Simulation summary

Formula  Symmetry  System  Theory  Remark  Result
rhombohedral NiI$_3$  R-3, no. 148  two-dimensional (2D) nanosheet, number of layers: 2  LDA  -  magnetization M 0.26 μB/atom
TiHf2NbC4  P2/m  -  HSE06  -  electronic density of states near the Fermi level (within about 0.4 eV) 0.186 states/eV per atom
MgAuSb  F-43m  (110) surface, 13.7 Å film  r2SCAN  -  electronic density of states near the Fermi level (within about 0.2 eV) 0.159 states/eV per atom
trigonal Hf$_5$TiC$_6$  P-3m1, no. 164  Sc$_{Hf}$ (site 3 of 3), site fraction 1/20  r2SCAN  -  electronic density of states near the Fermi level (within about 0.4 eV) 0.141 states/eV per atom
BaMg6Ag2  P4/mmm  neutral Ag vacancy, 36-atom cell, from the pure elements  HSE06  doubtful: it includes the strain energy of another functional's geometry  formation energy E$_f$ 0.86 eV
PuAl3  Pm-3m  neutral Al vacancy, 32-atom cell  PBEsol  not the ground state  electronic density of states near the Fermi level (within about 0.4 eV) 1.636 states/eV per atom; spin polarization near E$_F$ 67.86 %; total spin magnetic moment of the cell 43.83 μB; maximum spin magnetic moment on a single atom 4.825 μB
monoclinic CaCrF$_5$  C2/c, no. 15  -  PBEsol  -  maximum spin magnetic moment on a single atom 2.316 μB
monoclinic TaW$_4$Mo(010)  P2$_1$/m, no. 11  8.9 Å thick film  LDA  -  electronic density of states near the Fermi level (within about 0.2 eV) 0.721 states/eV per atom